Computed values

## RuRh₄Ti₅ [P4/mmm, tetragonal]
PET-OMat-S (machine-learned potential) results
remark: without LO-TO splitting
top optical phonon: 296 cm-1